[r²SCAN] La4SiO2 in I4/mmm: rigidity modulus = 43 GPa, Young's modulus = 108 GPa
[r²SCAN] tetragonal Zr₈N₅ in P4̄m2, no. 115, dilute limit of Hg doping: dilute heat of solution of Hg = 2.32 eV, enthalpy of dissolution per Hg atom at saturation = 2.96 eV, lattice volume change per dissolved mercury atom = 1.9 Å^3
[r²SCAN+rVV10] Sc5SbS4 in Immm: magnetization M = 0.0 μB per atom
[r²SCAN] monoclinic La₂GaN₃ in C2/c, no. 15: theoretical density = 6.92 g/cm^3, energy above the lowest-energy combination of other phases = -26 meV per atom, atomisation energy per atom = 5.44 eV/atom; vs experiment: La2GaN3 (phase not stated): density 6.97 g/cm³ (167 K, calculated from X-ray cell)
[r²SCAN] tetragonal Ta₂OsB₂(212) surface in P4/mnc, no. 128: work function = 4.4 eV
[BEEF-vdW, on RPBE's structures] cubic YAg₂In(110) surface in Fm3̄m, no. 225: BEEF-vdW oxygen adsorption energy E_ads = -2.37 eV
[HSE] monoclinic ScNb₂O₆ in P2₁/c, no. 14: computed E_gap = 1.6 eV
[the study of adsorption in HSE06+D4 (starting from r²SCAN's structures)] Sc6MoO12 in R-3, (0001) surface: ΔE_ads(CO) at the HSE06-D4 level = -0.38 eV, ΔE_ads(H₂O) at the HSE06-D4 level = -0.87 eV, CO adsorption energy minus H₂O adsorption energy using HSE06 with Grimme's D4 dispersion correction = 0.49 eV
[r²SCAN+rVV10] BaAu2Zn2 in P4/nmm, (103) surface: surface energy = 0.9 J/m²
[r²SCAN+rVV10] tetragonal Cu₁₆Cd₈TiSn₇Te₃₂ in I4̄2m, no. 121: magnetization M = 0.0 μB per atom
[r²SCAN+rVV10] ScSiTe3 in P-31m: computed E_gap = 0.8 eV
[HSE] orthorhombic Li₂SrI₄ in Cmmm, no. 65: computed minimum direct band gap = 4.67 eV, computed E_g^SOC = 4.33 eV